Mo adatom on freestanding 1H-MoS2 (monolayer) with a triple S-column vacancy around one ring; RPBE on r2SCAN+rVV10 geometries (remark: the same calculation in r2SCAN+rVV10 missed its lab check); maximum binding energy over all sites, relative to the free atom (positive = bound): 5.10 eV; transition-state energy relative to the isolated atom, for passage through the sheet: -3.03 eV; most favorable site energy, adatom on the perfect sheet as reference: -4.28 eV; energy change from an adatom on the pristine sheet to the transition state for crossing the sheet: -2.21 eV
cubic Cu (Fm-3m), substitutional Ti-S pair (both on Cu sites), 108-site supercell, 3.35 Å apart, on lattice sites 3.57 Å apart, sharing 4 host neighbours; RPBE on rescaled r2SCAN geometries (remark: the same calculation in r2SCAN missed its lab check on indium's pairs in Cu and Ag); binding energy (positive for attraction): -0.089 eV
single Al atom on freestanding pristine monolayer HfS2 in the 1T phase; r2SCAN+rVV10 (remark: this method missed its lab check); maximum binding energy over all sites, relative to the free atom (positive = bound): 2.35 eV; lowest-energy-site energy with respect to bulk aluminum: 1.39 eV
one Mn atom on a free-standing 1H-WS2 sheet with a WS3 vacancy complex cut from the top side, three S neighbours of the missing W being absent; HSE06+rVV10 on r2SCAN+rVV10 geometries (remark: the same calculation in r2SCAN+rVV10 missed its lab check); maximum binding energy over all sites, relative to the free atom (positive = bound): 3.80 eV; most favorable site energy, adatom on the perfect sheet as reference: -3.47 eV
isolated Ru atom on substrate-free 1H-MoSe2 single layer with two side-by-side through-thickness Se divacancies; HSE06+rVV10 on r2SCAN+rVV10 geometries (remark: the same calculation in r2SCAN+rVV10 missed its lab check); maximum binding energy over all sites, relative to the free atom (positive = bound): 5.23 eV; transition-state energy relative to the isolated atom, for passage through the sheet: -4.28 eV; most favorable site energy, adatom on the perfect sheet as reference: -3.05 eV; energy change from an adatom on the pristine sheet to the transition state for crossing the sheet: -2.10 eV
one Ru atom on a free-standing 1H-MoTe2 sheet with an O impurity on one Te site of the upper surface; HSE06+rVV10 on r2SCAN+rVV10 geometries (remark: the same calculation in r2SCAN+rVV10 missed its lab check); maximum binding energy over all sites, relative to the free atom (positive = bound): 4.12 eV; transition-state energy relative to the isolated atom, for passage through the sheet: -2.09 eV; most favorable site energy, adatom on the perfect sheet as reference: -1.66 eV; energy change from an adatom on the pristine sheet to the transition state for crossing the sheet: 0.37 eV
single In adatom on freestanding monolayer graphene with a divacancy edged by 4 alternating N and O dopants; HSE06+rVV10 on r2SCAN+rVV10 geometries (remark: the same calculation in r2SCAN+rVV10 missed its lab check); maximum binding energy over all sites, relative to the free atom (positive = bound): 2.51 eV; transition-state energy relative to the isolated atom, for passage through the sheet: -0.03 eV; most favorable site energy, adatom on the perfect sheet as reference: -1.57 eV; energy change from an adatom on the pristine sheet to the transition state for crossing the sheet: 0.91 eV
one Nb atom on free-standing graphene with a six-atom hole (one ring); HSE06+rVV10 on r2SCAN+rVV10 geometries (remark: the same calculation in r2SCAN+rVV10 missed its lab check); maximum binding energy over all sites, relative to the free atom (positive = bound): 9.12 eV; most favorable site energy, adatom on the perfect sheet as reference: -7.92 eV
Rh adatom on free-standing graphene with a H-passivated six-atom pore (one ring missing), one H on each of the 6 rim atoms; r2SCAN+rVV10 (remark: this method missed its lab check); maximum binding energy over all sites, relative to the free atom (positive = bound): 2.07 eV; transition-state energy relative to the isolated atom, for passage through the sheet: -1.25 eV; lowest-energy-site energy with respect to bulk rhodium: 3.72 eV; E_f of the penetration transition state (μ_Rh = bulk Rh): 4.54 eV; most favorable site energy, adatom on the perfect sheet as reference: -0.68 eV; energy change from an adatom on the pristine sheet to the transition state for crossing the sheet: 0.14 eV
isolated Li atom on substrate-free 1H-WS2 single layer with a same-side S vacancy pair on nearest-neighbour sites of the upper face; HSE06+rVV10 on r2SCAN+rVV10 geometries (remark: the same calculation in r2SCAN+rVV10 missed its lab check); maximum binding energy over all sites, relative to the free atom (positive = bound): 2.55 eV; transition-state energy relative to the isolated atom, for passage through the sheet: 2.85 eV; most favorable site energy, adatom on the perfect sheet as reference: -1.13 eV; energy change from an adatom on the pristine sheet to the transition state for crossing the sheet: 4.28 eV
cubic NiAl (Pm-3m), N_Ni–O_Ni defect pair, with both N and O off-center,, CsCl type structure, 108-site supercell, 2.72 Å apart, on lattice sites 2.86 Å apart, sharing no host neighbours, N beside 1 Ni and 4 Al, O beside 4 Al; r²SCAN (remark: not checked against measurements; may include binding to the vacancies beside the guests; the interaction reaches far, so further shells and periodic images may matter); binding energy (positive for attraction): 1.397 eV
one Ir atom on a free-standing trigonal-prismatic (1H) MoTe2 monolayer lacking one Te atom in the upper face and the Te atom directly beneath it; rev-vdW-DF2 on r2SCAN+rVV10 geometries (remark: the same calculation in r2SCAN+rVV10 missed its lab check); maximum binding energy over all sites, relative to the free atom (positive = bound): 7.08 eV; transition-state energy relative to the isolated atom, for passage through the sheet: -6.90 eV; most favorable site energy, adatom on the perfect sheet as reference: -3.42 eV; energy change from an adatom on the pristine sheet to the transition state for crossing the sheet: -3.24 eV
one Sc atom on free-standing pristine monolayer 1T-TiS2; rev-vdW-DF2 on r2SCAN+rVV10 geometries (remark: the same calculation in r2SCAN+rVV10 missed its lab check); maximum binding energy over all sites, relative to the free atom (positive = bound): 6.10 eV; transition-state energy relative to the isolated atom, for passage through the sheet: -3.51 eV
Pt adatom on free-standing graphene with a F-passivated six-atom pore (one ring missing), one F on each of the 6 rim atoms; rev-vdW-DF2 on r2SCAN+rVV10 geometries (remark: the same calculation in r2SCAN+rVV10 missed its lab check; a lower state that displaces an atom of the sheet isn't counted); maximum binding energy over all sites, relative to the free atom (positive = bound): 2.30 eV; most favorable site energy, adatom on the perfect sheet as reference: -0.45 eV
Ca single atom + 21.8° 5/7 tilt GB (N-N bonds) in free-standing h-BN monolayer; HSE06+rVV10 on r2SCAN+rVV10 geometries (remark: the same calculation in r2SCAN+rVV10 missed its lab check); maximum binding energy over all sites, relative to the free atom (positive = bound): 1.75 eV; transition-state energy relative to the isolated atom, for passage through the sheet: 2.49 eV; most favorable site energy, adatom on the perfect sheet as reference: -1.53 eV; energy change from an adatom on the pristine sheet to the transition state for crossing the sheet: 2.71 eV
individual Bi atom on a free-standing 1H-MoS2 membrane with a single-atom Mo vacancy; rev-vdW-DF2 on r2SCAN+rVV10 geometries (remark: the same calculation in r2SCAN+rVV10 missed its lab check); maximum binding energy over all sites, relative to the free atom (positive = bound): 3.70 eV; transition-state energy relative to the isolated atom, for passage through the sheet: -1.96 eV; most favorable site energy, adatom on the perfect sheet as reference: -3.30 eV; energy change from an adatom on the pristine sheet to the transition state for crossing the sheet: -1.56 eV
one Ni atom on free-standing single-layer h-BN with a tetravacancy (one N and its three neighbours) where O replaces each of the 6 rim atoms; rev-vdW-DF2 on r2SCAN+rVV10 geometries (remark: the same calculation in r2SCAN+rVV10 missed its lab check); maximum binding energy over all sites, relative to the free atom (positive = bound): 0.53 eV; transition-state energy relative to the isolated atom, for passage through the sheet: -0.22 eV; most favorable site energy, adatom on the perfect sheet as reference: 0.59 eV; energy change from an adatom on the pristine sheet to the transition state for crossing the sheet: 0.89 eV
one Al atom on a perfect, vacancy-free 1H-WS2 ML sheet (freestanding); RPBE on r2SCAN+rVV10 geometries (remark: the same calculation in r2SCAN+rVV10 missed its lab check); maximum binding energy over all sites, relative to the free atom (positive = bound): 0.51 eV; transition-state energy relative to the isolated atom, for passage through the sheet: 4.09 eV
individual In atom on a free-standing 1H-MoS2 membrane with a single-atom Mo vacancy; rev-vdW-DF2 on r2SCAN+rVV10 geometries (remark: the same calculation in r2SCAN+rVV10 missed its lab check); maximum binding energy over all sites, relative to the free atom (positive = bound): 4.09 eV; transition-state energy relative to the isolated atom, for passage through the sheet: -2.91 eV; most favorable site energy, adatom on the perfect sheet as reference: -2.82 eV; energy change from an adatom on the pristine sheet to the transition state for crossing the sheet: -1.64 eV
Mo (Im-3m), H-N pair (interstitial H and interstitial N), 108-site supercell, 2.09 Å apart, sharing 1 host neighbour, H beside 4 Mo, N beside 4 Mo; RPBE on rescaled r2SCAN geometries (remark: not checked against measurements; the interaction reaches far, so further shells and periodic images may matter); binding energy (positive for attraction): -0.325 eV
one Rh atom on free-standing pristine monolayer 1T-TiS2; HSE06+rVV10 on r2SCAN+rVV10 geometries (remark: the same calculation in r2SCAN+rVV10 missed its lab check); maximum binding energy over all sites, relative to the free atom (positive = bound): 4.03 eV; transition-state energy relative to the isolated atom, for passage through the sheet: -2.40 eV
one Mg atom on free-standing monolayer h-BN with a four-atom hole (one N and its three neighbours) whose 6 rim atoms are replaced by O; r2SCAN+rVV10 (remark: this method missed its lab check); maximum binding energy over all sites, relative to the free atom (positive = bound): 0.21 eV; lowest-energy-site energy with respect to bulk magnesium: 1.60 eV; most favorable site energy, adatom on the perfect sheet as reference: -0.07 eV
one V atom adsorbed on freestanding graphene with an SW defect; RPBE on r2SCAN+rVV10 geometries (remark: the same calculation in r2SCAN+rVV10 missed its lab check); maximum binding energy over all sites, relative to the free atom (positive = bound): 1.76 eV; transition-state energy relative to the isolated atom, for passage through the sheet: 0.94 eV; most favorable site energy, adatom on the perfect sheet as reference: -1.10 eV; energy change from an adatom on the pristine sheet to the transition state for crossing the sheet: 1.60 eV
one Sc atom on free-standing monolayer h-BN with a six-atom hole (one ring) whose 6 rim atoms each carry one H; RPBE on r2SCAN+rVV10 geometries (remark: the same calculation in r2SCAN+rVV10 missed its lab check); maximum binding energy over all sites, relative to the free atom (positive = bound): 0.22 eV; transition-state energy relative to the isolated atom, for passage through the sheet: 0.22 eV; most favorable site energy, adatom on the perfect sheet as reference: -0.28 eV; energy change from an adatom on the pristine sheet to the transition state for crossing the sheet: 0.15 eV
one K atom on a free-standing 1H-WSe2 sheet with an O impurity on one Se site of the upper surface; r2SCAN+rVV10 (remark: this method missed its lab check); maximum binding energy over all sites, relative to the free atom (positive = bound): 1.79 eV; transition-state energy relative to the isolated atom, for passage through the sheet: 6.29 eV; lowest-energy-site energy with respect to bulk potassium: -0.87 eV; E_f of the penetration transition state (μ_K = bulk K): 7.21 eV; most favorable site energy, adatom on the perfect sheet as reference: -0.57 eV; energy change from an adatom on the pristine sheet to the transition state for crossing the sheet: 7.51 eV
one K atom on a perfect, vacancy-free 1H-MoTe2 ML sheet (freestanding); r2SCAN+rVV10 (remark: this method missed its lab check); maximum binding energy over all sites, relative to the free atom (positive = bound): 1.51 eV; transition-state energy relative to the isolated atom, for passage through the sheet: 3.99 eV; lowest-energy-site energy with respect to bulk potassium: -0.59 eV; E_f of the penetration transition state (μ_K = bulk K): 4.91 eV
single Cs adatom on a defect-free, free-standing h-BN monolayer; HSE06+rVV10 on r2SCAN+rVV10 geometries (remark: the same calculation in r2SCAN+rVV10 missed its lab check); maximum binding energy over all sites, relative to the free atom (positive = bound): 0.28 eV; transition-state energy relative to the isolated atom, for passage through the sheet: 13.68 eV
one Co atom on free-standing monolayer 1H-MoTe2 with O in place of one Te of the upper face; r2SCAN+rVV10 (remark: this method missed its lab check); maximum binding energy over all sites, relative to the free atom (positive = bound): 2.89 eV; transition-state energy relative to the isolated atom, for passage through the sheet: -1.79 eV; lowest-energy-site energy with respect to bulk cobalt: 2.01 eV; E_f of the penetration transition state (μ_Co = bulk Co): 3.10 eV; most favorable site energy, adatom on the perfect sheet as reference: -0.86 eV; energy change from an adatom on the pristine sheet to the transition state for crossing the sheet: 0.23 eV
single Sc atom on unsupported single-vacancy (SV) graphene, one C removed and the 3 vacancy-edge atoms exchanged for N; HSE06+rVV10 on r2SCAN+rVV10 geometries (remark: the same calculation in r2SCAN+rVV10 missed its lab check; an electronic state is unsure); maximum binding energy over all sites, relative to the free atom (positive = bound): 5.97 eV; most favorable site energy, adatom on the perfect sheet as reference: -4.77 eV
Zr adatom on free-standing graphene with a divacancy having 4 edge C atoms substituted by O; rev-vdW-DF2 on r2SCAN+rVV10 geometries (remark: the same calculation in r2SCAN+rVV10 missed its lab check; a lower state that displaces an atom of the sheet isn't counted); maximum binding energy over all sites, relative to the free atom (positive = bound): 5.69 eV; most favorable site energy, adatom on the perfect sheet as reference: -3.54 eV
single Sn atom on freestanding pristine monolayer HfSe2 in the 1T phase; RPBE on r2SCAN+rVV10 geometries (remark: the same calculation in r2SCAN+rVV10 missed its lab check; may not be converged); maximum binding energy over all sites, relative to the free atom (positive = bound): 1.62 eV; transition-state energy relative to the isolated atom, for passage through the sheet: 1.55 eV
lone silver (Ag) atom on free-standing pristine monolayer 1H-MoS2, lattice stretched 4% in both in-plane directions; HSE06+rVV10 on r2SCAN+rVV10 geometries (remark: the same calculation in r2SCAN+rVV10 missed its lab check); maximum binding energy over all sites, relative to the free atom (positive = bound): 1.19 eV; transition-state energy relative to the isolated atom, for passage through the sheet: 1.93 eV